Computed values

layered LiCoO2, uniaxial [1-100] strain of +2.4% by PBEsol => E(ε) − E(0) 4.427 meV atom⁻¹, axial stress under uniaxial loading (tensile positive) 7.465 GPa
ZnIn2TiO6 (R3), uniaxial [0001] strain of -4.5%, laterally clamped by r²SCAN => E(ε) − E(0) 14.68 meV atom⁻¹, axial stress under uniaxial loading (tensile positive) -9.577 GPa
wurtzite MgSe, (10-10) in-plane biaxial strain of -4.5%, no out-of-plane cell relaxation by BLYP => E(ε) − E(0) 36.27 meV atom⁻¹, ⟨σ_∥⟩ (tension positive) -4.954 GPa
MgPbSn2Te4 (P2/m), biaxially strained by +4.5% in the (001) plane by PBEsol => E(ε) − E(0) 21.72 meV atom⁻¹, ⟨σ_∥⟩ (tension positive) 2.473 GPa
Mg3CdO4 (Pmmm), +1.5% uniaxial strain along [100], other dimensions held by PBEsol => E(ε) − E(0) 2.008 meV atom⁻¹, axial stress under uniaxial loading (tensile positive) 4.052 GPa
NaCl-type BaO, [001]–[110] shear strain: +3% by PBEsol => E(ε) − E(0) 1.980 meV atom⁻¹, shear component of the stress tensor 1.027 GPa
wurtzite GaP (P63mc), biaxially strained by +2.4% in the (10-10) plane by PBEsol => E(ε) − E(0) 12.12 meV atom⁻¹, ⟨σ_∥⟩ (tension positive) 4.136 GPa
GeTiO4 (Cc), biaxially strained by -1% in the (100) plane by r2SCAN+D3(BJ)-ATM+SOC => E(ε) − E(0) 0.142 meV atom⁻¹, ⟨σ_∥⟩ (tension positive) -0.086 GPa
W3MoS2Se6 (P3m1), biaxially strained by -0.75% in the (0001) plane by PET-OMat-S+D3(BJ) (machine-learned potential) => E(ε) − E(0) 1.603 meV atom⁻¹, ⟨σ_∥⟩ (tension positive) -1.786 GPa
BaSn2O3 (C2/c), [001]–[010] shear strain: +1.5% by SevenNet-l3i5 (machine-learned potential) => E(ε) − E(0) -0.579 meV atom⁻¹, shear component of the stress tensor 0.076 GPa
SrCO3 (R3m), -1.5% biaxial strain in the (11-20) plane by r²SCAN => E(ε) − E(0) 2.634 meV atom⁻¹, ⟨σ_∥⟩ (tension positive) -1.885 GPa
In2GaP3 (P3m1), biaxially strained by -2.25% in the (0001) plane by GFN1-xTB (tight binding) => E(ε) − E(0) 10.62 meV atom⁻¹, ⟨σ_∥⟩ (tension positive) -3.088 GPa
CsTlO2 (R-3m), biaxially strained by -0.75% in the (0001) plane by r²SCAN => E(ε) − E(0) 1.186 meV atom⁻¹, ⟨σ_∥⟩ (tension positive) -1.401 GPa
InAl3Sb2As2 (Cm), biaxially strained by +0.8% in the (010) plane by PET-MAD-S 1.6+D3(BJ) (machine-learned potential) => E(ε) − E(0) 1.250 meV atom⁻¹, ⟨σ_∥⟩ (tension positive) 0.911 GPa
Sn2Ge5C (Cmm2), (100) in-plane biaxial strain of +1.6%, no out-of-plane cell relaxation by GFN1-xTB (tight binding) => E(ε) − E(0) 6.565 meV atom⁻¹, ⟨σ_∥⟩ (tension positive) 2.768 GPa
lonsdaleite Ge, (11-20) in-plane biaxial strain of +2.4%, no out-of-plane cell relaxation by optB88-vdW => E(ε) − E(0) 11.64 meV atom⁻¹, ⟨σ_∥⟩ (tension positive) 3.065 GPa
Sc2InN3 (Immm), +3% uniaxial strain along [100] by PET-OMAD-S (machine-learned potential) => E(ε) − E(0) 10.26 meV atom⁻¹, axial stress under uniaxial loading (tensile positive) 9.301 GPa
Lu2Ti2O7 (C2/m), uniaxial [001] strain of +3% by optB88-vdW => E(ε) − E(0) 4.655 meV atom⁻¹, axial stress under uniaxial loading (tensile positive) 3.651 GPa
MgCdSSe (Pmm2), biaxially strained by +1.6% in the (010) plane by BEEF-vdW => E(ε) − E(0) 3.159 meV atom⁻¹, ⟨σ_∥⟩ (tension positive) 1.284 GPa
Al4NP3 (Amm2), +1.5% biaxial strain in the (001) plane, other dimensions held by PBEsol => E(ε) − E(0) 5.040 meV atom⁻¹, ⟨σ_∥⟩ (tension positive) 3.034 GPa
anticotunnite Li2O, biaxially strained by -2.4% in the (001) plane by r²SCAN => E(ε) − E(0) 5.629 meV atom⁻¹, ⟨σ_∥⟩ (tension positive) -5.184 GPa
TaMo5 (Cmmm), biaxially strained by +2% in the (001) plane by r²SCAN (remark: doubtful) => E(ε) − E(0) 16.38 meV atom⁻¹
Hf2SnS3Se3 (P3m1), biaxially strained by +3% in the (0001) plane by LDA => E(ε) − E(0) 16.94 meV atom⁻¹, ⟨σ_∥⟩ (tension positive) 4.091 GPa
Ga2AlP2As (Imm2), biaxially strained by +2% in the (010) plane by PBEsol => E(ε) − E(0) 8.460 meV atom⁻¹, ⟨σ_∥⟩ (tension positive) 3.257 GPa